When the (201) AgO2Sr surface in #12 is calculated with DFT-r2SCAN, the surface energy σ is 0.7 J/m2.
When pseudobrookite-type cobalt dititanate is calculated with r2SCAN+U+rVV10, the bulk modulus B is 191 GPa.
When Ba3Ga4O9 in #2 is calculated with DFT-HSE06, the calculated band-gap energy is 4.7 eV.
We ran DFT-PBEsol on the (111) Si2V3 surface in #127 and found that its surface energy σ is 2.5 J/m2.
We ran a fit to the RPA's screening (on r2SCAN's bands) on Nb2Se9 in #2 and found that its screening parameter is 1.22 Å⁻¹.
When InNdZn in #194 is calculated with DFT-r2SCAN, the bulk modulus B is 65 GPa.
We ran r2SCANh on Au2BaSe4Si in #23 and found that its calculated lowest direct bandgap is 1.94 eV, its calculated band gap with SOC is 1.61 eV, its density ρ is 6.52 g/cm³ and its energy relative to competing phases is 1 meV atom⁻¹.
When the (10-12) Ge3Mn5 surface in #193 is calculated with RPBE, the RPBE adsorption energy of O is -0.384 eV.
When the (20-1) surface of La6Ir3Zn in P21/m is calculated with DFT-r2SCAN (remark: on (20−1), next to La and Zn), the r2SCAN dissociative adsorption energy of H2 (adjacent fragments) is -1.03 eV.
When Hg3MgSe4 in #215 is calculated with r2SCANh, the net spin moment is 0.0 μ_B/atom.
We ran DFT-r2SCAN on Sc3Se in #63 and found that its calculated band-gap energy is 0.0 eV.
When a neutral vacant O site (VO) in CuLiO4Sn in #12 (at the O-rich extreme) is calculated with DFT-r2SCAN, the E_form is 1.7 eV.
When In2BiSb in I-42d is calculated with r2SCAN+rVV10, the elongation of the Wulff polyhedron is 1.01, the Wulff shape flatness is 1, the ⟨γ⟩_Wulff is 0.50 J/m2, the formation energy E_f of 5 nm NPs is 0.026 eV/atom, the sphericity of the equilibrium crystal shape is 0.94 and the contribution of {001} to the surface area of the equilibrium crystal shape (ECS) is 1.3 %.
We ran DFT-r2SCAN on PdPt2Sc4 in #166 and found that its density ρ is 8.22 g/cm³, its energy relative to competing phases is 12 meV atom⁻¹, its cohesive energy is 5.59 eV/atom and its electronic density of states at the Fermi level N(E_F) is 0.51 per eV per atom.
We ran DFT-r2SCAN on the (101) GeO2Y2 surface in #139 and found that its surface energy σ is 0.5 J/m2.
We ran DFT-HSE06 on Ga2O8V3 in #186 and found that its calculated band-gap energy is 1.8 eV.
Measurements on ThSiO4 (P21/c) find a density of 7.18 g/cm³ (huttonite (monazite group), calculated from X-ray cell). When ThSiO4 in P21/c is calculated with r2SCAN+rVV10, the density ρ is 7.28 g/cm³, the energy relative to competing phases is -16 meV atom⁻¹ and the cohesive energy is 7.43 eV/atom.
We ran DFT-r2SCAN on the (311) O8Sr6Zr surface in #225 (remark: may be polar) and found that its surface energy σ is 1.2 J/m2.
When CrN16Pt7 in #148 is calculated with DFT-r2SCAN, the density ρ is 12.17 g/cm³, the energy relative to competing phases is 378 meV atom⁻¹, the cohesive energy is 4.70 eV/atom and the electronic density of states at the Fermi level N(E_F) is 0.18 per eV per atom.
We ran r2SCAN+rVV10 on Ag3Te3Y in #148 and found that its highest hole effective mass in any crystal direction is 0.68 m₀, its splitting between the top two valence bands at the VBM is 0.00 eV, its minimum energy spacing between the highest and second-highest valence bands near the band edge is 0.00 eV and its absolute VBM offset between spin channels is 0.00 eV.
We ran r2SCAN+rVV10 on the (101) La4SnTe3 surface in #139 and found that its surface energy σ is 0.9 J/m2.
When CdMgP4Si2 in #82 is calculated with DFT-r2SCAN, the shear elastic modulus is 40.2 GPa and the elastic modulus is 104 GPa.
When the (110) pyrochlore gadolinium ruthenate surface is calculated with the study of adsorption in HSE06+D4 (starting from r2SCAN's structures), the H adsorption energy (HSE06+D4) is -1.38 eV.
We ran DFT-r2SCAN on Co3Pt4 in #139 and found that its E_form of the lowest-energy stoichiometric antisite pair is -0.03 eV.
We ran DFT-r2SCAN on GdGaGe in I41md and found that its formation energy is -0.7 eV/atom.
When AlNiO8W2 in #1 is calculated with r2SCAN+U, the bulk modulus B is 205 GPa.
We ran DFT-HSE06 on BaO9V4 in #13 and found that its formation energy is -2.8 eV/atom.
We ran DFT-HSE06 on GaVO4 in P2/c and found that its calculated band-gap energy is 2.9 eV.
When interstitial Ga in Ag2MgGeO4 in I-4 is calculated with a hydrogen-like model (on r2SCAN's band mass) (remark: a hydrogen-like estimate), the defect donor level below the conduction band edge is 0.05 eV.
We ran DFT-r2SCAN on the (011) Ag2Ca6Mg surface in #71 and found that its vacuum work function is 2.9 eV.
When Bi3AsTe3 in R3m is calculated with r2SCAN+rVV10, the cell volume per atom is 32 Å³/atom.
We ran r2SCAN+rVV10 on ScTeSe in P-1 and found that its formation energy is -1.4 eV/atom.